Calculated properties

Formula & Space group & System & Functional & Remark & Result \\
\hline
WIrO6 & Fm-3m, no. 225 & Mo dopant on a W site (MoW), 1 out of 4 & DFT-HSE06 & doubtful & electron spin polarization in an energy window around EF 37.32 %; total spin moment ms of the cell 5.292 μB; largest local spin magnetic moment μ_spin 0.597 μB \\
Ti2NbSn & P4/mmm, no. 123 & Ta dopant on a Ti site (TaTi), 1 out of 16 & PET-OMat-S (machine-learned potential) & - & substitution energy 0.46 eV \\
Mo2C & P-31m, no. 162 & Fe dopant on a Mo site (FeMo), 1 out of 18 & r2SCAN+rVV10 & - & substitution energy 0.77 eV \\
aluminate sodalite Cd4Al6O12Te & - & Si dopant on an Al site (SiAl), 1 out of 12 & MACE-MPA-0 (machine-learned potential) & - & substitution energy 0.63 eV \\
Pd5CuIn4 & P4/mmm, no. 123 & (1 1 0)-oriented surface, slab thickness = 6.8 Å & SOGGA & doubtful: it includes the strain energy of another functional's geometry & specific surface energy 1.17 J/m² \\
WPd9Zn2 & P4/mmm, no. 123 & - & DFT-HSE06 & - & mean density of states in a window of roughly ±0.4 eV centred on EF 0.405 states/eV per atom; Hill shear modulus 69.48 GPa; VRH-averaged elastic modulus E 183.7 GPa; elastic stiffness c11 241.2 GPa; elastic stiffness c12 142.1 GPa; elastic stiffness c13 142.0 GPa \\
Hf2SnS4Se2 & Cm, no. 8 & two-dimensional crystal, 2-layer-thick film & mTASK & doubtful & CBM depth below vacuum 4.89 eV \\
AsSe2 & C2/m, no. 12 & two-dimensional crystal, 3-layer-thick film & HSE06+D3 & - & E_vac − E_VBM 5.34 eV \\